Simulation summary

Sn2AgCu5 (space group #25) by BLYP -> cell volume per atom 17 Å3/atom